DFT results

Pd₆AgHg₅ in P2/m, no. 10 by DFT-r2SCAN => density 14.05 g/cc, decomposition energy (negative if stable) -6 meV/atom, cohesive energy 2.71 eV/atom, electronic DOS g(E_F) 0.23 per eV per atom
silver vanadium phosphorus oxide in C2/m, no. 12 by r2SCAN+rVV10 => density 5.49 g/cc, decomposition energy (negative if stable) -14 meV/atom, cohesive energy 5.03 eV/atom
GaAl₂Te₃ in C2/m, no. 12 by r2SCAN+rVV10 => density 4.50 g/cc, decomposition energy (negative if stable) 0 meV/atom, cohesive energy 3.45 eV/atom
Dy2O3 in P-3m1 by PBE0 => density 9.21 g/cc, decomposition energy (negative if stable) 61 meV/atom [experiment: Dy2O3 (Ia-3): density = 8300 kg/m³, or 8.3 g/cm³]
ZnInAsTe in Pmn21 by r2SCAN+rVV10 => density 5.65 g/cc, decomposition energy (negative if stable) 8 meV/atom, cohesive energy 2.91 eV/atom
Sc₃N₂S in P-3m1, no. 164 by r2SCAN+rVV10 => density 4.09 g/cc, decomposition energy (negative if stable) 27 meV/atom, cohesive energy 6.42 eV/atom, electronic DOS g(E_F) 0.20 per eV per atom
GdCuSi₂ in Cmcm, no. 63 by DFT-r2SCAN => density 6.74 g/cc, decomposition energy (negative if stable) 38 meV/atom, cohesive energy 4.92 eV/atom, electronic DOS g(E_F) 0.21 per eV per atom
Zr2CBi in P63/mmc by DFT-r2SCAN => density 8.90 g/cc, decomposition energy (negative if stable) 1 meV/atom, cohesive energy 6.07 eV/atom, electronic DOS g(E_F) 0.45 per eV per atom
Ba₂Rh₂Sn in C2/c, no. 15 by r2SCAN+rVV10 => density 7.62 g/cc, decomposition energy (negative if stable) 3 meV/atom, cohesive energy 4.42 eV/atom, electronic DOS g(E_F) 0.59 per eV per atom
Y₆TaO₁₂ in R-3, no. 148 by r2SCAN+rVV10 => density 5.90 g/cc, decomposition energy (negative if stable) 23 meV/atom, cohesive energy 7.32 eV/atom, electronic DOS g(E_F) 0.44 per eV per atom
cubic SZO in Pm-3m, no. 221 by DFT-r2SCAN => density 5.28 g/cc, decomposition energy (negative if stable) 51 meV/atom, cohesive energy 6.74 eV/atom [experiment: density = 5.48 g/cm³ (cubic, theoretical (X-ray) density)]
KCuTe in P63/mmc by DFT-r2SCAN => density 4.46 g/cc, decomposition energy (negative if stable) -6 meV/atom, cohesive energy 3.05 eV/atom
Cu₃GaTe₄ in I-42m, no. 121 by r2SCAN+rVV10 => density 6.24 g/cc, decomposition energy (negative if stable) 5 meV/atom, cohesive energy 3.37 eV/atom, electronic DOS g(E_F) 0.61 per eV per atom
chlorine nitrate in P2₁2₁2₁, no. 19 by r2SCAN+D4 => density 2.09 g/cc, decomposition energy (negative if stable) 53 meV/atom
La₄Te₂I₃ in P-3m1, no. 164 by HSE06+D3 => density 6.40 g/cc, decomposition energy (negative if stable) 60 meV/atom
CaRuO₄ in Pbcn, no. 60 by DFT-r2SCAN => density 4.32 g/cc, decomposition energy (negative if stable) 3 meV/atom, cohesive energy 5.11 eV/atom
Tm₂CoIn₈ in P4/mmm, no. 123 by DFT-PBEsol => density 9.07 g/cc, decomposition energy (negative if stable) -2 meV/atom, electronic DOS g(E_F) 0.42 per eV per atom
Be₂TeS in I-42d, no. 122 by r2SCAN+rVV10 => density 4.07 g/cc, decomposition energy (negative if stable) 70 meV/atom, cohesive energy 4.11 eV/atom
CeNi2Al in P63/mmc by DFT-r2SCAN => density 7.07 g/cc, decomposition energy (negative if stable) 41 meV/atom, cohesive energy 4.71 eV/atom, electronic DOS g(E_F) 0.76 per eV per atom
BaPbSi₂O₆ in P2₁, no. 4 by DFT-r2SCAN => density 5.18 g/cc, decomposition energy (negative if stable) 34 meV/atom, cohesive energy 5.89 eV/atom
Rb₂MgTe₂ in Ibam, no. 72 by r2SCAN+rVV10 => density 3.71 g/cc, decomposition energy (negative if stable) -32 meV/atom, cohesive energy 2.93 eV/atom
Mn₃Fe₄ in I4/mmm, no. 139 by DFT-r2SCAN => density 7.29 g/cc, decomposition energy (negative if stable) 62 meV/atom, cohesive energy 3.99 eV/atom, electronic DOS g(E_F) 0.75 per eV per atom
LuMg₂Ir in Cmcm, no. 63 by DFT-r2SCAN => density 8.36 g/cc, decomposition energy (negative if stable) 48 meV/atom, cohesive energy 4.23 eV/atom, electronic DOS g(E_F) 0.51 per eV per atom
Ti₄Ga₂CN in P-3m1, no. 164 by DFT-r2SCAN => density 5.59 g/cc, decomposition energy (negative if stable) 1 meV/atom, cohesive energy 5.69 eV/atom, electronic DOS g(E_F) 0.44 per eV per atom
InGeTe₂ in R-3m, no. 166 by r2SCAN+rVV10 => density 6.60 g/cc, decomposition energy (negative if stable) 91 meV/atom, cohesive energy 3.12 eV/atom, electronic DOS g(E_F) 0.38 per eV per atom
CuNiO₂ in C2/m, no. 12 by r2SCAN+U => density 6.67 g/cc, decomposition energy (negative if stable) 15 meV/atom
La₅AlSi₂O₁₃ in P2₁/m, no. 11 by DFT-r2SCAN => density 5.49 g/cc, decomposition energy (negative if stable) 3 meV/atom, cohesive energy 6.91 eV/atom
Mg₄GeSi in R-3m, no. 166 by DFT-r2SCAN => density 2.57 g/cc, decomposition energy (negative if stable) 0 meV/atom, cohesive energy 2.84 eV/atom
HfPd15Pb4 in P4/mmm by DFT-r2SCAN => density 12.98 g/cc, decomposition energy (negative if stable) 0 meV/atom, cohesive energy 4.39 eV/atom, electronic DOS g(E_F) 0.17 per eV per atom
SrCu₃Se₃ in R-3, no. 148 by r2SCAN+rVV10 => density 5.75 g/cc, decomposition energy (negative if stable) 60 meV/atom, cohesive energy 3.96 eV/atom, electronic DOS g(E_F) 0.56 per eV per atom
Mg₅SeS₄ in I4/m, no. 87 by r2SCAN+rVV10 => density 3.03 g/cc, decomposition energy (negative if stable) 9 meV/atom, cohesive energy 4.05 eV/atom
AuAlTe2 in Ibam by r2SCAN+rVV10 => density 6.80 g/cc, decomposition energy (negative if stable) 7 meV/atom, cohesive energy 3.48 eV/atom